DFT results

At the r2SCAN shifted to the HSE06 gap level, C2CuO6Sr (#2) shows a photon energy at which the direct absorption coefficient reaches 1 μm⁻¹ of 4.21 eV, a calculated energy difference ΔE (absorption onset minus band gap) of 0.34 eV, a photon energy at which the direct absorption coefficient reaches 10 μm⁻¹ of 4.60 eV, a direct optical absorption coefficient α at λ = 589 nm of 0.00 per μm and a maximum theoretical PV efficiency for a 0.5-micrometer-thick absorber (direct absorption only) of 0.0 %.